DFT results

Ba1 Ca1 O6 Ti2 (space group P4/mmm)
functional: SevenNet-0 (machine-learned potential)
energy of mixing from BaTiO3 and CaTiO3 in the Pm-3m structure: 11.83 meV/atom